First-principles data

r2SCAN on r2SCAN+rVV10 geometries run on amorphous SiBCN containing 8 atomic percent hydrogen (modeled as Si28B24N54C8H10), reaction Si-N + CH3OH → Si-OCH3 + H-N of one molecule with one Si-N bond, single typical site: bond length 1.79 Å, Si under attack with 4 N neighbors, departing N with 3 Si neighbors and angles to the bond of 114° and 132° (remark: not checked against measurements; the glass is a bond-switching model; this glass's gap and easiest reactions may be those of defects) finished: energy of the molecule beside the bond before it reacts (relative to the free gas and the empty glass) = -0.25 eV